First-principles data

compound	space group	case	theory	remark	enthalpy of formation [eV per atom]	measured
CdAl2Se2Te2	C2	-	LAK	doubtful: it includes the strain energy of another functional's geometry	-0.72	-
TaP	P-6m2	-	r²SCAN	-	-1.01	-
AuYS2	P3m1	-	PBE+D3(BJ)	-	-1.13	-
Ta2HfNbCo6Ga2	P3m1	-	MACE-MPA-0 (machine-learned potential)	-	-0.32	-
SnZn3O4	P3m1	-	LAK	doubtful: it includes the strain energy of another functional's geometry	-1.54	-
MnSO4	Cmcm	spins ferromagnetic	r²SCAN	-	-1.78	MnSO4 (Cmcm): formation enthalpy = -254.6 kcal/mol (298 K, evaluated from literature data)
FePd3B4	Cm	-	MACE-MPA-0 (machine-learned potential)	-	-0.03	-
SrNiOTe	Cmcm	-	PBE	doubtful: it includes the strain energy of another functional's geometry	-1.09	-